First-principles data

| Compound | Space group | Theory | Remark | Heat of formation [eV/atom] |
|---|---|---|---|---|
| BaHf2O6Sr | Fm-3m, #225 | r²SCAN | doubtful: it includes the strain energy of another functional's geometry | -3.71 |
| Au4P4PbSi | Amm2, #38 | PBE | - | -0.02 |
| AlAs3Ga2 | P3m1, #156 | PBEsol | - | -0.35 |
| K6ZnSe4 | P63mc | r²SCAN | - | -1.28 |
| BInSb2 | R3, #146 | LDA | - | 0.37 |
| C4CoNi | R-3m, #166 | PBEsol | - | 1.68 |
| O6Pb2SnTi | P4/mmm, #123 | PBEsol | - | -1.93 |
| LiP2Se6V | C2, #5 | MACE-MPA-0 (machine-learned potential) | doubtful: it includes the strain energy of another functional's geometry | -0.45 |